Ti2GeO6 (P42/mnm), (001) surface, 8.8 Å film by HSE -> average nearest-neighbor distance ⟨d_NN⟩ 1.807 angstrom, geometric slab thickness excluding atomic radii 7.439 angstrom, shortest interatomic distance d_min 1.792 angstrom
Ti5Si3 (P6_3/mcm) by r2SCAN+D3(BJ)-ATM -> DOS near E_F (about ±0.4 eV) 0.626 states/eV per atom
Ca6AlFeO2 (Fm-3m) by r2SCAN-L -> DOS near E_F (about ±0.4 eV) 0.757 states/eV per atom, spin polarization around the Fermi energy -67.80 %, largest single-site spin moment (m_max) 2.636 Bohr magnetons, energy of mixing ΔE_mix (reference states: Ca3AlO and Ca3FeO, both in space group Pm-3m) -29.54 meV/atom
Ba4SiGe (R-3m) by HSE -> calculated direct band gap 0.373 eV
La2Pd3NiGa2 (P3m1), neutral Ga antisite on the Pd site (GaPd) (site 1 of 3), 32-atom simulation cell, with respect to the elemental phases by GGA-PBEsol -> defect formation enthalpy ΔH_f 0.77 eV
TiTa2W2Mo4 (C2/m) by EAM (force field) (remark: without LO-TO splitting) -> highest phonon wavenumber at q = 0 (without LO–TO splitting) 271 cm^-1
Hg2ZnTe3 (Cc) by GGA-PBEsol (remark: without LO-TO splitting) -> highest phonon wavenumber at q = 0 (without LO–TO splitting) 176 cm^-1
BaGa2Si2 (Cmcm) by HISS -> DOS near E_F (about ±0.4 eV) 0.104 states/eV per atom
V2Ni3 (Cmcm) by v2-sregTM -> magnetic moment per atom 0.33 μB per atom
6H-perovskite Ba3CaRu2O9, Cl substituting for O (ClO) (next to 1 Ru), 1 of 18 replaced by r2SCANh (remark: not the ground state; doubtful) -> calculated largest gap near E_F 0.374 eV
TiO2-II (Pbcn), Cu substituting for Ti, 25% Cu by LDA+U -> net spin magnetic moment per cell 1.066 Bohr magnetons, largest single-site spin moment (m_max) 0.786 Bohr magnetons
SnGeTe2 (Pmc21), sheet, 3 layers by r2SCAN+rVV10 (remark: doubtful) -> EA 3.45 eV
Zr5CoPb3 (P63/mcm), Au substituting for Co, 1 in 4 by PET-OMat-S (machine-learned potential) -> substitutional energy -0.38 eV
GaAl4AsSb4 (R3m), (11-20) surface, 8.6 Å thick film by vdW-DF3-opt2 -> EA 4.23 eV
brownmillerite Sr2MnGaO5, neutral Mn vacancy (VMn), 36-atom simulation cell, with respect to the elemental phases by GGA-PBEsol -> defect formation enthalpy ΔH_f 3.20 eV
CaAl2S2Se2 (Cccm) by CAM-B3LYP -> calculated largest gap near E_F 7.113 eV, calculated E_LUMO − E_HOMO 7.113 eV
PdNi4S8 (F-43m), (001) surface, 4.7 Å thick film by r²SCAN -> ionization energy 5.55 eV
MoRu2Co (P-6m2), (11-20) surface, 8.1 Å thick film by HSE -> magnetic moment per atom 0.73 μB per atom
Li2InAlSe4 (I-42m), neutral Li vacancy, 40-atom cell by PBEsol+U -> net spin magnetic moment per cell 0.998 Bohr magnetons, largest single-site spin moment (m_max) 0.103 Bohr magnetons
YScSb2 (R-3m) by SCAN+rVV10 -> DOS near E_F (about ±0.4 eV) 0.153 states/eV per atom
Ba3NbFe2O9 (P-3m1), Rh substituting for Fe, 1 in 4 by mBEEF (remark: doubtful: it includes the strain energy of another functional's geometry) -> substitutional energy 1.15 eV
SrScPt2Zn (I-4m2), (100) surface, 6.3 Å thick film by HSE -> electron work function 3.46 eV
Zr4GeP2 (P2_1/m) by r²SCAN -> lattice constant a 3.738 angstrom, b lattice parameter 12.41 angstrom, lattice parameter c 6.287 angstrom
ilmenite-type CdSnO3, Te substituting for Sn (TeSn), 1 of 8 replaced by DD-r2SCANH -> calculated largest gap near E_F 2.356 eV, calculated E_LUMO − E_HOMO 2.356 eV [lab value: undoped CdSnO3 (ilmenite, R-3): band gap = 3.07 eV]
YHf2N3, (11-20) film, about 10 Å thick (on the ordered crystal's own axes), with Er for the outermost Y by GGA-PBEsol (remark: doubtful) -> magnetic moment per atom 0.20 μB per atom
Pd2Bi (Cmc2_1), (010) surface, 18.2 Å thick film by MS-B86bl -> DOS near E_F (about ±0.2 eV) 0.410 states/eV per atom
Y3NiGa3Si2 (P-62m), (10-10) surface, 5.9 Å film by MS-B86bl -> electron work function 3.18 eV
ScBiSb2Se6, neutral Sb vacancy (VSb) (3-fold site) in a sheet, calculated in a cell of 20 atoms by LDA (remark: doubtful) -> electron work function 6.04 eV
ScPtAg (P4/nmm) by GGA-PBEsol (remark: without LO-TO splitting) -> highest phonon wavenumber at q = 0 (without LO–TO splitting) 233 cm^-1
MgPb3S2Se2 (R-3m) by r2SCAN+rVV10 -> hole effective mass (harmonic mean over directions) 0.214 m0
SrMn2F6 (C2/m), Zn substituting for Mn (ZnMn), 1 of 8 replaced by HSE (remark: not the ground state) -> calculated largest gap near E_F 4.442 eV, calculated E_LUMO − E_HOMO 4.442 eV, net spin magnetic moment per cell 35 Bohr magnetons, largest single-site spin moment (m_max) 4.404 Bohr magnetons
Mn6Co5Ga (Cmmm) by HSE -> magnetic moment per atom 2.37 μB per atom